[PBE0-D4//rev-vdW-DF2] solid Ga(C6H15Sb)(tBu)3 (C6H15Sb has SMILES C[CH2][Sb]([CH2]C)[CH2]C), molecular solid crystallizing in P21/c, primitive cell containing 4 formula units (remark: the same calculation in rev-vdW-DF2 missed its lab check on differences between like compounds): static sublimation energy (no vibrations) = 108.2 kJ/mol, sublimation enthalpy at 298 K (estimated as the static energy minus 2RT) = 103.2 kJ/mol, D4 dispersion part of the static sublimation energy = 121.2 kJ/mol
[PBE0-D4//rev-vdW-DF2] solid Al(iPr-amd)2Cl, hypothetical molecular crystal, C2/c, primitive cell containing 2 f.u., structure prototype: the Ga analog (remark: the same calculation in rev-vdW-DF2 missed its lab check on differences between like compounds): static sublimation energy (no vibrations) = 117.9 kJ/mol, sublimation enthalpy at 298 K (estimated as the static energy minus 2RT) = 113.0 kJ/mol, D4 dispersion part of the static sublimation energy = 131.0 kJ/mol
[r2SCAN+rVV10//rev-vdW-DF2] solid W(C2H4)2(CO)4, molecular crystal, space group Aea2, 2 formula units per primitive cell (remark: the same calculation in rev-vdW-DF2 missed its lab check on differences between like compounds): static sublimation energy (no vibrations) = 84.8 kJ/mol, sublimation enthalpy at 298 K = 79.1 kJ/mol
[rev-vdW-DF2] solid Co(acac)(tfac)2, molecular lattice, space group P212121, primitive-cell Z = 4 (remark: this method missed its lab check on differences between like compounds; this functional's sublimation energies depend on the pseudopotentials): static sublimation energy (no vibrations) = 132.1 kJ/mol, sublimation enthalpy at 298 K (estimated as the static energy minus 2RT) = 127.2 kJ/mol, energy to separate the crystal into unrelaxed molecules = 138.6 kJ/mol, energy change of a free molecule on relaxing from its shape in the crystal = -6.5 kJ/mol
[r2SCAN-D4//rev-vdW-DF2] solid Pb(C9H10NS2)2 (C9H10NS2 has SMILES CN(Cc1ccccc1)C(=S)[S-]), molecular solid crystallizing in P2/c, primitive cell containing 2 formula units (remark: the same calculation in rev-vdW-DF2 missed its lab check on differences between like compounds): static sublimation energy (no vibrations) = 196.9 kJ/mol, sublimation enthalpy at 298 K (estimated as the static energy minus 2RT) = 191.9 kJ/mol, D4 dispersion part of the static sublimation energy = 110.3 kJ/mol
[rev-vdW-DF2] solid Ti(C5H4SiMe3)(C7H7) (C5H4SiMe3 has SMILES C[Si](C)(C)c1cc[cH-]c1, C7H7 has SMILES C1=CC=C[CH-]C=C1), hypothetical molecular crystal, P21/c, primitive cell containing 4 f.u., structure prototype: the Zr analog (remark: this method missed its lab check on differences between like compounds; this functional's sublimation energies depend on the pseudopotentials): static sublimation energy (no vibrations) = 112.1 kJ/mol, sublimation enthalpy at 298 K = 106.6 kJ/mol, energy to separate the crystal into unrelaxed molecules = 115.0 kJ/mol, energy change of a free molecule on relaxing from its shape in the crystal = -3.0 kJ/mol
[rev-vdW-DF2] sublimation 1/2 Zn2(C7H16NO)2(Et)2(s) → ZnC9H21NO(g) (C7H16NO has SMILES CN(C)CCC(C)(C)[O-]), molecular solid crystallizing in P21/c, primitive cell containing 2 formula units (remark: this method missed its lab check on differences between like compounds; this functional's sublimation energies depend on the pseudopotentials): static sublimation energy (no vibrations) = 144.3 kJ/mol, sublimation enthalpy at 298 K = 140.3 kJ/mol
[rev-vdW-DF2] solid Rh2(C14H18)(CO)4 (C14H18 has SMILES CC1=C(C)C2=C(C)C(C)=C(C)C2=C1C), molecular solid crystallizing in P21/c, primitive cell containing 4 formula units (remark: this method missed its lab check on differences between like compounds; this functional's sublimation energies depend on the pseudopotentials): static sublimation energy (no vibrations) = 121.9 kJ/mol, sublimation enthalpy at 298 K (estimated as the static energy minus 2RT) = 117.0 kJ/mol, energy to separate the crystal into unrelaxed molecules = 124.6 kJ/mol, energy change of a free molecule on relaxing from its shape in the crystal = -2.7 kJ/mol
[rev-vdW-DF2] sublimation 1/2 Ga2(tBu)4(C2H4N)2(s) → GaC10H22N(g) (C2H4N has SMILES [CH-]=NC), molecular solid crystallizing in P21/c, primitive cell containing 2 formula units (remark: this method missed its lab check on differences between like compounds; this functional's sublimation energies depend on the pseudopotentials): static sublimation energy (no vibrations) = 184.5 kJ/mol, sublimation enthalpy at 298 K (estimated as the static energy minus 2RT) = 179.5 kJ/mol
[r2SCAN-D4//rev-vdW-DF2] solid Al(C9H21Si2)3 (C9H21Si2 has SMILES C[Si](C)(C)C=C[CH-][Si](C)(C)C), molecular solid crystallizing in P-1, primitive cell containing 2 formula units (remark: the same calculation in rev-vdW-DF2 missed its lab check on differences between like compounds): static sublimation energy (no vibrations) = 142.1 kJ/mol, sublimation enthalpy at 298 K (estimated as the static energy minus 2RT) = 137.2 kJ/mol, D4 dispersion part of the static sublimation energy = 114.4 kJ/mol
[r2SCAN-D4//rev-vdW-DF2] sublimation 1/2 In2(C6H9F3NO)2(Me)4(s) → InC8F3H15NO(g) (C6H9F3NO has SMILES CC(C)(C)N=C([O-])C(F)(F)F), ordered model of a disordered molecular solid, space group P21/c, 2 formula units in the primitive cell, assumed isostructural with the aluminum analog (remark: the same calculation in rev-vdW-DF2 missed its lab check on differences between like compounds): static sublimation energy (no vibrations) = 104.9 kJ/mol, sublimation enthalpy at 298 K (estimated as the static energy minus 2RT) = 99.9 kJ/mol
[rev-vdW-DF2] solid C3H9B (SMILES CB(C)C), molecular solid crystallizing in C2/c, primitive cell containing 4 formula units (remark: this method missed its lab check on differences between like compounds; the volume may be wrong, to judge by measurements; this functional's sublimation energies depend on the pseudopotentials): static sublimation energy (no vibrations) = 37.2 kJ/mol, sublimation enthalpy at 298 K = 31.9 kJ/mol, energy to separate the crystal into unrelaxed molecules = 37.3 kJ/mol, energy change of a free molecule on relaxing from its shape in the crystal = -0.1 kJ/mol
[PBE0-D4//rev-vdW-DF2] sublimation 1/2 Ti2(C6H18N4Si)2(NMe2)4(s) → TiC10H30N6Si(g) (C6H18N4Si has SMILES CN(C)[Si]([N-2])(N(C)C)N(C)C), P-1 phase, molecular solid, 1 formula unit in each primitive cell (remark: the same calculation in rev-vdW-DF2 missed its lab check on differences between like compounds): static sublimation energy (no vibrations) = 294.0 kJ/mol, sublimation enthalpy at 298 K = 289.9 kJ/mol
[r2SCAN+rVV10//rev-vdW-DF2] solid Zn(C9H16NO)2 (C9H16NO has SMILES CCCCN=C(C)C=C(C)[O-]), molecular crystal, space group P-1, 2 formula units per primitive cell (remark: the same calculation in rev-vdW-DF2 missed its lab check on differences between like compounds): static sublimation energy (no vibrations) = 153.2 kJ/mol, sublimation enthalpy at 298 K = 149.1 kJ/mol
[PBE0-D4//rev-vdW-DF2] solid Tm(C2H12B2N)3(thf) (C2H12B2N has SMILES [BH3-][N+]([BH3-])(C)C), molecular crystal, space group P21/c, 4 formula units per primitive cell (remark: the same calculation in rev-vdW-DF2 missed its lab check on differences between like compounds): static sublimation energy (no vibrations) = 127.5 kJ/mol, sublimation enthalpy at 298 K (estimated as the static energy minus 2RT) = 122.6 kJ/mol, D4 dispersion part of the static sublimation energy = 131.9 kJ/mol
[r2SCAN-D4//rev-vdW-DF2] solid Ga(C3H9Sb)Cl3 (C3H9Sb has SMILES [CH3][Sb]([CH3])[CH3]), molecular crystal, space group Pnma, Z = 4 (remark: the same calculation in rev-vdW-DF2 missed its lab check on differences between like compounds): static sublimation energy (no vibrations) = 120.1 kJ/mol, sublimation enthalpy at 298 K = 114.0 kJ/mol, D4 dispersion part of the static sublimation energy = 49.3 kJ/mol
[rev-vdW-DF2] solid Cu(C7H11N2)(C5H12Si) (C7H11N2 has SMILES CC([NH-])=CC1=NCCC1, C5H12Si has SMILES C=C[Si](C)(C)C), molecular solid crystallizing in P21/c, primitive cell containing 4 formula units (remark: this method missed its lab check on differences between like compounds; this functional's sublimation energies depend on the pseudopotentials): static sublimation energy (no vibrations) = 114.5 kJ/mol, sublimation enthalpy at 298 K = 109.7 kJ/mol, energy to separate the crystal into unrelaxed molecules = 119.8 kJ/mol, energy change of a free molecule on relaxing from its shape in the crystal = -5.3 kJ/mol
[r2SCAN-D4//rev-vdW-DF2] solid-to-gas transition of Al2Br6, molecular solid crystallizing in P21/c, primitive cell containing 2 formula units (remark: the same calculation in rev-vdW-DF2 missed its lab check on differences between like compounds): static sublimation energy (no vibrations) = 79.9 kJ/mol, sublimation enthalpy at 298 K = 75.1 kJ/mol, D4 dispersion part of the static sublimation energy = 50.7 kJ/mol
[r2SCAN-D4//rev-vdW-DF2] solid Ir(cod)(C5H6B) (C5H6B has SMILES B1C=CC=C[CH-]1), ordered model of a disordered molecular solid, space group P21/c, 4 formula units in the primitive cell, assumed isostructural with the rhodium analog (remark: the same calculation in rev-vdW-DF2 missed its lab check on differences between like compounds): static sublimation energy (no vibrations) = 88.9 kJ/mol, sublimation enthalpy at 298 K (estimated as the static energy minus 2RT) = 84.0 kJ/mol, D4 dispersion part of the static sublimation energy = 65.9 kJ/mol
[rev-vdW-DF2] solid Y(C5Me5)2(allyl), molecular solid crystallizing in P21/c, primitive cell containing 4 formula units (remark: this method missed its lab check on differences between like compounds; this functional's sublimation energies depend on the pseudopotentials): static sublimation energy (no vibrations) = 130.0 kJ/mol, sublimation enthalpy at 298 K (estimated as the static energy minus 2RT) = 125.0 kJ/mol, energy to separate the crystal into unrelaxed molecules = 134.7 kJ/mol, energy change of a free molecule on relaxing from its shape in the crystal = -4.8 kJ/mol
[rev-vdW-DF2] solid Zr(C15H27NSi)(C5H5)(Me) (C15H27NSi has SMILES Cc1c(C)c(C)[c-]([Si](C)(C)[N-]C(C)(C)C)c1C), molecular crystal, space group Pna21, 4 formula units per primitive cell, an ordered model of a disordered crystal (remark: this method missed its lab check on differences between like compounds; this functional's sublimation energies depend on the pseudopotentials): static sublimation energy (no vibrations) = 128.2 kJ/mol, sublimation enthalpy at 298 K (estimated as the static energy minus 2RT) = 123.2 kJ/mol, energy to separate the crystal into unrelaxed molecules = 130.6 kJ/mol, energy change of a free molecule on relaxing from its shape in the crystal = -2.4 kJ/mol
[PBE0-D4//rev-vdW-DF2] solid Rh(C15H23Si2)(cod) (C15H23Si2 has SMILES C[Si](C)(C)c1cc([Si](C)(C)C)[c-]2ccccc12), molecular crystal, space group P21/c, 4 formula units per primitive cell, hypothetical packing copied from the Co analogue (remark: the same calculation in rev-vdW-DF2 missed its lab check on differences between like compounds): static sublimation energy (no vibrations) = 111.9 kJ/mol, sublimation enthalpy at 298 K (estimated as the static energy minus 2RT) = 107.0 kJ/mol, D4 dispersion part of the static sublimation energy = 152.8 kJ/mol
[PBE0-D4//rev-vdW-DF2] solid C7H12Cl3N3Si (SMILES Cl[Si-]1(Cl)(Cl)N2CCC[N+]3=C2N1CCC3), molecular solid crystallizing in P21/c, primitive cell containing 4 formula units (remark: the same calculation in rev-vdW-DF2 missed its lab check on differences between like compounds): static sublimation energy (no vibrations) = 124.2 kJ/mol, sublimation enthalpy at 298 K (estimated as the static energy minus 2RT) = 119.3 kJ/mol, D4 dispersion part of the static sublimation energy = 101.6 kJ/mol
[r2SCAN+rVV10//rev-vdW-DF2] the sublimation 1/2 Cu2(C10H21N2O)2(s) → CuC10H21N2O(g) (C10H21N2O has SMILES CC(C)N=C([N-]C(C)C)OC(C)C), molecular crystal, space group P21/c, 4 formula units per primitive cell, an ordered model of a disordered crystal (remark: the same calculation in rev-vdW-DF2 missed its lab check on differences between like compounds): static sublimation energy (no vibrations) = 326.5 kJ/mol, sublimation enthalpy at 298 K (estimated as the static energy minus 2RT) = 321.5 kJ/mol